Calculated properties

Task: estimate the RPBE at r2SCAN's lattice result for Li on Ga's site next to interstitial Li in wurtzite GaN (P63mc) (charge -1, Cs symmetry, local vibrational mode: the highest of 9 found about its light atoms) (remark: further local modes may be missing).
Answer: harmonic vibrational wavenumber 812 1/cm